At the DFT (r2SCAN) level, InBPSb (Pmm2) shows a ΔE$_f$ of 0.01 eV/atom.
According to PET-OMat-S (machine-learned potential), InGaAl2N4 (P-42m) (at 2.5 GPa) has a κ$_l$,avg (300 K) of 87.14 W/(m·K), a phonon thermal conductivity perpendicular to the c-axis at 300 K of 95.06 W/(m·K), a lattice thermal conductivity κ$_L$ along c at 300 K of 71.30 W/(m·K) and a lattice thermal conductivity (κ$_{xx}$ + κ$_{yy}$ + κ$_{zz}$)/3 at 300 K with one isotope per element of 89.07 W/(m·K).
At the MACE-MPA-0 (machine-learned potential) level, HfBi$_2$SrO$_6$ (R3, no. 146) shows a volume of 16.1 Å³ per atom.
According to DFT (LDA), 3R-TaS$_2$ has a computed energy gap of 0.00 eV.